rearranged form of amorphous SiO2 with F, one impact of a neutral 5 eV H atom, incident along the normal, on a line that passes 0.56 Å from F 1.4 Å below the top and 0.92 Å from Si 2.3 Å below the top, slab at 0 K, at the moment of the greatest force on the projectile / r2SCAN+rVV10 on r2SCAN geometries (remark: not checked against measurements; one trajectory, not a mean; a learned potential made the glass) / potential energy V (zero for the slab at rest with the projectile far away): 3.64 eV
aqueous conversion of [FeF3(H2O)2]⁻ (trigonal bipyramidal, quintet) to [FeF3(H2O)3]⁻ (octahedral, quintet), water gained or lost referenced to the liquid / ωB97M-V/SMD//B3LYP-D4 with no outer waters (remark: not checked against measurements) / ΔG° at 25 °C: 20.0 kJ/mol
diamond (C), Znᵢ, charge state -1, 1 unpaired electron, free-carrier scattering neglected, defect concentration 1 × 10²⁰ cm⁻³ / PBEsol (partly with r2SCAN force constants) + T-matrix and Boltzmann transport (remark: the same calculation in r2SCAN missed its lab check on dopants that give free carriers; leaves out scattering by the defect's spin or reorientation; from a small supercell, whose images affect the defect strongly) / mean phonon scattering rate at 4 THz due solely to defect-induced IFC changes: 0.42 ns⁻¹ / mean phonon scattering rate at 6 THz due solely to defect-induced IFC changes: 2.7 ns⁻¹ / mean phonon scattering rate at 8 THz due solely to defect-induced IFC changes: 88 ns⁻¹ / mean phonon scattering rate at 12 THz due solely to defect-induced IFC changes: 94 ns⁻¹ / mean phonon scattering rate at 16 THz due solely to defect-induced IFC changes: 180 ns⁻¹ / mean phonon scattering rate at 24 THz due solely to defect-induced IFC changes: 140 ns⁻¹
a Ga vacancy near the interface of pseudomorphic Al0.5Ga0.5N on GaN(0001), 6.0 Å into the Al0.5Ga0.5N from interface 2, the N face, (000-1), of GaN against Al0.5Ga0.5N, at a site bonded to 4 N / r²SCAN (remark: one site in one model; a broken-symmetry spin state; the same calculation in HSE06 missed its lab check) / effective U for charge state 0: 0.91 eV
PtSe₂/CuInP₂Se₆ heterostructure (monolayer on polar monolayer), √3×√3 on 1×1 cells, rotated by 30°, the polar layer strained to fit / r2SCAN+rVV10 (remark: not checked against measurements) / biaxial strain in the CuInP₂Se₆ layer: -0.46 % / magnitude of the electrostatic potential step across a lone CuInP2Se6 layer on this lattice: 0.375 V / biaxial strain in the PtSe₂ layer: 0.00 %
capture of a free electron by vapor-phase RuH(CO)₂ with dissociation to RuH(CO)⁻ + CO / r2SCAN-D4//ωB97X-D3(BJ) (remark: not checked against measurements; a ground state's spin is unsure) / thermochemical onset at 0 K: 1.21 eV
a free-standing (11-20) film of 10 cation layers cut from wurtzite (P63mc) ZnO, at +2% biaxial strain, bare / r2SCAN+rVV10 (remark: the same calculation in HSE06 missed its lab check; the k-mesh can miss a band edge) / bulk-referenced ionization potential (average of the two surfaces): 6.24 eV
dissociative electron ionisation of an isolated PtOBr molecule giving neutral PtO, Br⁺ and 2 outgoing electrons / ωB97M-V//ωB97X-D3(BJ) (remark: not checked against measurements; a ground state's spin is unsure; spin-contaminated) / thermochemical onset at 0 K: 14.46 eV
Si, Nᵢ-Oᵢ pair, charge -1, Cs symmetry, local vibrational mode: the highest of 5, an asymmetric Si-O-Si stretch / r²SCAN / ω_harm: 1022 cm^-1 / ω_harm (64-site cell, 1 k-point): 1013 cm^-1 / harmonic wavenumber after ¹⁶O → ¹⁸O isotopic substitution of the defect's oxygen: 981 cm^-1 / harmonic LVM frequency (defect nitrogen as ¹⁵N instead of ¹⁴N): 1021 cm^-1
F-43m 3C-SiC with 1.56% P occupancy of the C site (7.6×10²⁰ cm⁻³), periodically repeated neutral dopants, lattice constants fixed at the undoped r2SCAN values, no SOC / LAK on r2SCAN geometries (remark: not checked against measurements) / number of free electrons donated by each dopant atom: 1
splitting of Si(OSiH₃)₂(CH₃)–OSiH₃ (a cluster mimicking low-k organosilica) at the Si–O bond by OH⁻ under aqueous conditions, microsolvated by 3 extra waters, 1 mol/L etchant, associative route / LC-ωPBE-D3(BJ)/SMD//B3LYP-D4 (remark: this method missed its lab check) / ΔG‡ at 25 °C (maximum rise in G from the reactants or any prior minimum): 65.9 kJ/mol / log10(k_Eyring/s⁻¹) per bond at 25 °C with 1 mol/L etchant: 1.2
corundum (Al₂O₃), Ru(Al), M_tot = 2 μ_B at q = +1, M_tot = 1 μ_B at q = 0 / r²SCAN (remark: this method missed its lab check) / (+/0) level relative to the valence band maximum: 2.17 eV / (+/0) level's depth below the conduction band minimum: 4.98 eV